DFT results

## B at the Σ5 (310)[001] symmetric tilt grain boundary in fcc Cu, interstitial, 4.95 solute atoms per nm²
r2SCAN + Landauer transport results
remark: this method missed its lab check on pure metals' clean boundaries; may not be converged
specific resistance added to the clean boundary's: 0.225 fΩ m²
specific resistance: 0.378 fΩ m²
mean electron reflection probability: 30.2 %
Landauer conductance per area: 0.7986 ×10¹⁵ S/m²

## CO(ads) on a-SiO2, Si-CH3 site density 4.1 /nm², adsorbed without dissociation, 0.69/nm²
r2SCAN+rVV10 results
remark: one small patch, and a learned potential made the glass
deformation energy of the surface: 0.00 eV
deformation energy of the adsorbate: 0.00 eV
interaction energy of the deformed adsorbate and surface: -0.21 eV
nonlocal dispersion term of the adsorption energy: -0.13 eV
zero-point energy change on adsorption: 0.02 eV
highest harmonic wavenumber of the adsorbate: 2190 cm-1

## single Cr adatom on freestanding graphene with a divacancy passivated by 4 H atoms, one per edge atom
r2SCAN+rVV10 results
remark: not checked against measurements; assumes that the spin changes freely
barrier to pass through the sheet from where it lands: 0.49 eV

## gas-phase dissociation of the loosely bound CHF2I⁻ complex into CF2I⁻ and H
ωB97M-V//ωB97X-D3(BJ) results
remark: not checked against measurements
dissociation energy at 0 K: 2.78 eV

## SiMe3(OH) adsorbed on bare NiSi(010), in the setting Pnma, whose b is the shortest axis, coverage 0.89 per nm², intact
rev-vdW-DF2 results
remark: not checked against measurements; the thin slab distorts; the surface is metastable, as it has a lower form
adsorption energy (negative if bound): -1.14 eV

## a-HfO2 with a surface OH coverage of 6.7 per nm², reaction O-H* + RuCpEt(CO)2 → O-RuEt(CO)2* + CpH (RuCpEt(CO)2 = dicarbonyl(cyclopentadienyl)(ethyl)ruthenium), at a gas pressure of 10 Pa, in a 1.19 nm² simulation cell
transition-state theory on r2SCAN+rVV10 results
remark: this method missed its lab check on sticking probabilities; a higher saddle may lie on the way; one patch of a glass that a learned potential made
log10 of the net rate per site in s⁻¹, ignoring competing reactions (150 °C): -5.2
log10 of the net rate per site in s⁻¹, ignoring competing reactions (250 °C): -4.6
log10 of the net rate per site in s⁻¹, ignoring competing reactions (350 °C): -4.2
log10 of the net rate per site in s⁻¹, ignoring competing reactions (450 °C): -3.8

## Si, Zn–Ge defect pair (Zn_Si–Ge_Si), charge +1, spin 3/2, about C3v symmetry, nucleus: Si with 3 Si at 2.34 Å and 1 Zn at 2.44 Å, 2.44 Å from the atom with the most spin, mean of 3 alike
HSE06 results
remark: the ground state is unsure; probably depends on the cell's size; sensitive to the k-mesh; the isotropic part lacks core polarization
principal ²⁹Si hyperfine value (smallest in size): -6.94 MHz
principal ²⁹Si hyperfine value (middle in size): -7.00 MHz
principal ²⁹Si hyperfine value (largest in size): -37.6 MHz

## amorphous In-Zn-O with In:Zn = 1:1, O atom (bonded to 1 In and 3 Zn; 3.41 Å from the defect) at interstitial H (charge -1; as H on metal; nearest metals Zn at 1.8 Å, In at 1.9 Å, Zn at 2.0 Å, Zn at 3.0 Å and In at 3.1 Å)
r²SCAN results
remark: not checked against measurements; a learned potential made the glass; it may ionize in a larger cell; usually not the lowest form at this charge; without the cell's charged background, about 0.2 eV higher per unit of positive charge; with the core hole its sign may differ
initial-state O 1s binding-energy shift (relative to its element's mean in the defect-free film): 0.00 eV
initial-state O 1s binding-energy shift (relative to the same atom without the defect): 0.07 eV

## bare hexagonal La2O3(0001), reaction La* + MoF6(g) → [1 Mo in La's place, with 3 F adsorbed]* + LaF3(g) at a top La atom (originally bonded to 6 O), 1.20 nm² cell
r2SCAN+rVV10 results
remark: not checked against measurements
reaction energy of the conversion: -4.40 eV

## sinoite (Si2N2O), Zn-for-Si substitution (Zn_Si), charge +1, spin 3/2, about C1 symmetry, nucleus: O with 2 Si at 1.61 to 1.64 Å, 2.64 Å from the atom with the most spin
r2SCAN on HSE06 geometries results
remark: not fully relaxed; in a test radical the isotropic part was over 25% off the all-electron value
isotropic ¹⁷O hyperfine coupling a: -4.14 MHz
axial ¹⁷O hyperfine coupling b (A∥ = a + 2b): -1.75 MHz

## the reaction CH3O* → HCHO* + H* on Si-terminated ZrSi2(021) (axes c < a < b)
harmonic transition-state theory on RPBE//rev-vdW-DF2 results
log10 of the forward rate constant in s⁻¹ (200 °C): -5.4
log10 of the forward rate constant in s⁻¹ (300 °C): -2.3
log10 of the forward rate constant in s⁻¹ (400 °C): -0.2
log10 of the backward rate constant in s⁻¹ (300 °C, per site at unit coverages): 1.3

## Σ5 (310)[001] symmetric tilt grain boundary in rock-salt TiN
r²SCAN results
shortest N-N distance: 2.83 Å
shortest N-Ti distance: 1.97 Å
shortest Ti-Ti distance: 2.86 Å

## the gas-phase reaction Sn(nPr)Cl3 → SnHCl3 + propene
ωB97M(2)//PBE0-D3(BJ) results
remark: not checked against measurements
reaction enthalpy at 298 K: 127.7 kJ/mol

## amorphous multicomponent oxide with In, Ga and Zn cations in a mole ratio of 10:1:1, Zn atom (bonded to 4 O; to 5 O without the defect; 2.27 Å from the defect) at an O vacancy (charge +2; the missing O was bonded to 3 In and 1 Zn; nearest metals Zn at 2.3 Å, In at 2.3 Å, In at 2.4 Å, In at 2.7 Å and Zn at 3.1 Å)
HSE06 on r2SCAN geometries results
remark: such values missed their lab check; a learned potential made the glass
quadrupole coupling C_Q of ⁶⁷Zn: 23.2 MHz

## [1-10](331) symmetrical tilt boundary in rutile-type SnO2
PBEsol results
remark: from thin grains and few k-points, so it can be tenths of an eV off; the two grains' band edges are offset, which narrows the gap; a lower structure may exist
highest occupied level relative to the bulk valence band maximum: 0.18 eV
lowest empty level relative to the bulk conduction band minimum: 0.04 eV

## TaRh2 (Pnma), r2SCAN structure, axes b < a < c
HSE06 results
mean Fermi velocity: 4.21 ×10⁵ m/s

## wurtzite CoO(0001) with 5.7 bridging OH per nm² (a model of cobalt's native oxide) versus amorphous SiO2 with 4.1 OH per nm², initial uptake of MoCl5 after the inhibitor acetylacetone (enol) (100 Pa; a full layer wherever it stays), under 10 Pa of precursor
transition-state theory on rev-vdW-DF2//r2SCAN+rVV10 (no better than guessing on published processes) results
remark: this method missed its lab check on sticking probabilities; first steps on ideal surfaces, not a film's selectivity; one patch of a glass that a learned potential made; the slab has a lower form; this approach missed its lab check on selectivity; this method nearly closes the oxide's gap; uptake on SiO2 may be too low; uptake on oxidised Co may be too high
log10 of the uptake rate on oxidised Co over that on SiO2 (250 °C): 2.0

## the reaction SiH3SiH* → SiH3* + SiH* on Si-terminated IrSi(011) (axes b < a < c)
rev-vdW-DF2 results
remark: this method missed its lab check
activation barrier from the adsorbed reactant: 0.63 eV

## ZrO2 (P42/nmc), La on Zr's site, with the pure elements as reservoirs
rev-vdW-DF2 with HSE06 band edges results
remark: not checked against measurements
formation energy with Fermi level in mid gap: 1.47 eV
most stable charge with Fermi level in mid gap: -1 e

## gaseous Re(OH)4⁺, singlet, cation of: tetrahydroxorhenium
ωB97X-D3(BJ) results
Hirshfeld charge on the Re atom: 0.85 e
Hirshfeld charge on each hydroxo ligand: 0.04 e

## the reaction CH2CCCHCHCH* → CH2CCCHCHC* + H* on Al/Ir-terminated IrAl(110)
RPBE//rev-vdW-DF2 results
remark: not checked against measurements
reaction energy (each species adsorbed separately): 0.11 eV

## reaction 5/8 WSi2(s) + WBr5(g) → 13/8 W(s) + 5/4 SiBr4(g)
RPBE//rev-vdW-DF2 results
remark: this method missed its lab check, putting depositions too far uphill
electronic reaction energy: -1.96 eV
reaction free energy with each gas at 1 bar (200 °C): -2.05 eV
reaction free energy with each gas at 1 bar (300 °C): -2.07 eV
reaction free energy with each gas at 1 bar (400 °C): -2.09 eV

## gaseous Pd(dmap)2, dmap: 1-dimethylamino-2-propoxo
ωB97M-V//PBE0-D3(BJ) results
ground-state spin multiplicity: 1

## amorphous In-Ga-O with In:Ga = 1:1, O atom (bonded to 3 In and 1 Ga; 3.22 Å from the defect) at an O vacancy (charge 0; the missing O was bonded to 3 In; nearest metals In at 1.7 Å, In at 1.9 Å, In at 2.6 Å, Ga at 3.4 Å and Ga at 3.5 Å)
r²SCAN results
remark: not checked against measurements; a learned potential made the glass; with the core hole its sign may differ
initial-state O 1s binding-energy shift (relative to its element's mean in the defect-free film): 0.26 eV
initial-state O 1s binding-energy shift (relative to the same atom without the defect): -0.13 eV